- tetragonal LiHg2Cd4Ga (211) [I4/mcm, tetragonal]: DFT (r2SCAN) surface energy per unit area 0.49 J/m^2
- orthorhombic CuPd3O4 (111) [Pnnm, orthorhombic]: r²SCAN+rVV10 surface energy per unit area 1.54 J/m^2
- Ni2SiO4 [Fd-3m], (100) surface: r²SCAN+U (remark: may be polar) surface energy per unit area 2.41 J/m^2
- rhombohedral Y2AgInTe4 (0001) [R3m, rhombohedral]: r²SCAN+rVV10 surface energy per unit area 0.25 J/m^2
- cubic Ra6ThO8 (111) [Fm-3m, cubic]: DFT (r2SCAN) surface energy per unit area 0.61 J/m^2
- tetragonal Pd5InAs (001) [P4/mmm, tetragonal]: DFT (r2SCAN) surface energy per unit area 1.50 J/m^2
- Heusler ScCu2Al (110): DFT-PBEsol surface energy per unit area 1.65 J/m^2
- tetragonal HfTaC2 (001) [I41/amd, tetragonal]: DFT (r2SCAN) surface energy per unit area 1.76 J/m^2